amorphous-phase InGaZnO$_4$, Ga atom (bonded to 4 O; 2.87 Å from the defect) at an O vacancy holding one H (charge -1; as H on metal; the missing O was bonded to 2 In and 1 Zn; nearest metals In at 2.0 Å, In at 2.1 Å, Zn at 2.4 Å, Ga at 2.8 Å and Ga at 2.9 Å)
functional: HSE06 on r2SCAN geometries
remark: such values missed their lab check; a learned potential made the glass; metals trap two of the electrons, and in HSE06 such forms are almost never as stable as charge +1; the sign means little, as η is near 1
⁷¹Ga QCC (C_Q): -9.2 MHz